When Fe4Ge (I4/m) (spins parallel) is calculated with HSE06, the calculated band gap is 0.00 eV.

We ran HSE06 on CrHfF6 (I4/mmm) (at 3 GPa) and found that its net magnetic moment is 0.50 μB per atom.